a bilayer of α-In2Se3 (fourfold side up) on α-In2Se3 (fourfold side down) in AbBcA BaCcB stacking, at -1% biaxial strain, sites lettered from the bottom, anions in capitals
functional: HSE06 on r2SCAN+rVV10 geometries
remark: not checked against measurements; a layer's own planes slip at some shifts, so it may keep its form only by symmetry
atom-averaged electrostatic potential of the upper layer minus that of the lower layer: 12.7 mV